We ran TM on CdPb₂SeTe₂ in C2/m and found that its electron effective mass m* is 0.22 m_0.
We ran HSE on a neutral missing Ge atom (V_Ge) (next to 3 S and 3 Te) in Sn₂Ge₂STe₃ in R3m (32-atom cell) and found that its computed largest gap near EF is 0.640 eV and its computed HOMO-LUMO energy gap ΔEHL is 0.000 eV.
We ran GGA-PBEsol on substitutional Al on the Hg site (Al_Hg) (site 2 of 2) in HgCdMgS₃ in P3m1 (1 in 6) (remark: doubtful: the moment doesn't fit the electron count, so bands are partly filled on this k-mesh) and found that its total spin magnetic moment of the cell is 0.555 Bohr magnetons and its largest on-site spin moment is 0.049 Bohr magnetons.
When InAlZn₂La₂ in Cm is calculated with GGA-PBEsol, the polycrystalline transverse sound velocity is 2.425 km/s and the elastic-constant Debye temperature TD is 280.0 K.
We ran SevenNet-0 (machine-learned potential) on Ir₄Zn₄Cr in Cm and found that its modulus of rigidity (Hill average) is 29.29 GPa, its VRH-averaged elastic modulus E is 82.72 GPa, its maximum phonon frequency at Γ (simulation cell) is 221.5 cm-1, its νH is 0.412, its longitudinal sound velocity vl (polycrystalline) is 3.729 km/s and its polycrystalline transverse sound velocity is 1.443 km/s.
We ran MGGAC on the (100) surface of CdZnS2 in Pmn21 (7.9 Å film) and found that its E_vac − E_VBM is 6.69 eV.
We ran r2SCAN+SOC on a neutral missing Cl atom (V_Cl) (site 1 of 3) in Ru₂Cl₅I in Amm2 (32-atom cell, from the pure elements) (remark: doubtful: it includes the strain energy of another functional's geometry) and found that its E_f is 2.36 eV.
We ran r2SCAN+SOC on the (10-10) surface of LaPd2Ga in R-3m (7.6 Å film) (remark: doubtful: it includes the strain energy of another functional's geometry) and found that its surface energy per unit area is 1.26 J/m².